We ran LDA, of the electrons alone, at long wavelengths on BaAcScZrO₆ [C2/m] and found that its refractive index is 2.226 and its birefringence is 0.037.
We ran a photodiode's simulation (drift-diffusion, with HSE06's gap and AMSET on r2SCAN's bands) on HfS₃ [P2₁/m] and found that its quantum efficiency at 355 nm is 100 %.